Crystal & System & Theory & Remark & Result \\
\hline
the gas-phase dissociation AsH2Ph⁺ → AsH2⁺ + Ph & - & ωB97M-V//ωB97X-D3(BJ) & not checked against measurements & dissociation energy at 0 K 3.95 eV \\
yttrium-doped tetragonal Hf$_{0.5}$Zr$_{0.5}$O$_{2}$ (space group P42/nmc) with Y on 6.25% of its cation sites and compensating vacancies on 1.56% of its O sites & epitaxially strained to the (111) plane of the polar phase at -2% biaxial strain, in its own lowest-energy orientation, single Hf$_{15}$Zr$_{15}$Y$_{2}$O$_{63}$ SQS & r²SCAN & not checked against measurements; the tetragonal cell is distorted, and is tetragonal only on average & mean optical permittivity 4.79 \\
O_i in a-In-Ga-Zn-O (In:Ga:Zn = 4:2:3) & at a site where it rests at charge 0 as a peroxide ion, with O bonded to Ga at 1.96 Å, Zn at 2.07 Å, and O bonded to Zn at 2.19 Å, In at 2.29 Å, In at 2.37 Å & HSE06 & a learned potential made the glass; not checked against measurements, and a related check on crystals missed; a single hole may be bound too weakly; one site in one model & effective correlation energy U -1.36 eV \\
gas-phase reaction BCl2(NEtMe) → BCl2(NHMe) + C2H4 & - & ωB97M(2)//PBE0-D3(BJ) & not checked against measurements & activation enthalpy at 298 K (one step) 348.6 kJ/mol \\
reaction Ru(cymene)(tmm)* + O* → Ru(cyclo[C(C(CH3)2)CHCHC(CH3)CHCH])(tmm)* + OH* on Ru(0001) & cymene: p-cymene, tmm: trimethylenemethane & harmonic transition-state theory on r²SCAN+rVV10//rev-vdW-DF2 & the same calculation in rev-vdW-DF2 missed its lab check on barriers; only an estimate, as no saddle converged & log10 of the forward rate constant in s⁻¹ (200 °C, per site at unit coverages) -1.7; log10 of the forward rate constant in s⁻¹ (300 °C, per site at unit coverages) 0.8; log10 of the forward rate constant in s⁻¹ (400 °C, per site at unit coverages) 2.6; log10 of the backward rate constant in s⁻¹ (300 °C, per site at unit coverages) -22.2 \\
aqueous oxidation of the Si-H bond of Si(OSiH3)(SiH3)(OH)-H (a cluster model of silicon with oxygen) by H2O2 & extra explicit H2O: 3, etchant: 1 mol/L, reaction type: multistep oxidation & ωB97M-V/SMD//B3LYP-D4 & this method missed its lab check & electronic energy of the reactant complex relative to the separated reactants -33.7 kJ/mol; electronic energy of the first transition state relative to the separated reactants (Si-O forms and H transfer) 8.4 kJ/mol; electronic energy of the intermediate relative to the separated reactants (adduct) 4.6 kJ/mol; electronic energy of the second transition state relative to the separated reactants (H-O forms, Si-H breaks, O-O breaks and H transfer) 58.8 kJ/mol; electronic energy of the product complex relative to the separated reactants -498.6 kJ/mol \\
aqueous conversion of [Zn(C2O4)(H2O)4] (octahedral, singlet, ligand bound by 2 carboxyl O) to [Zn(C2O4)(H2O)3] (trigonal bipyramidal, singlet, ligand bound by 2 carboxyl O) & balanced by liquid water; ligand, in any protonation state: oxalate & r²SCAN-D4/SMD//B3LYP-D4 with no outer waters & not checked against measurements & standard Gibbs energy change at 25 °C 4.0 kJ/mol \\
2×1-reconstructed (100) face of germanium with each row consisting of identically oriented OH–Ge–Ge–H dimers & band of the rock of CH2 bonded to C and N (mixed with the rock of CH3 bonded to C; the lower in wavenumber of 2 such; 2 modes per cell) at the reacting site after the step O-H* + Hf(NEtMe)4 → O-Hf(NEtMe)3* + HNEtMe, cell area 1.3 nm² & PBEsol & not checked against measurements; the product may have lower forms & infrared intensity (per cell, field normal to the surface) 2.6 km/mol \\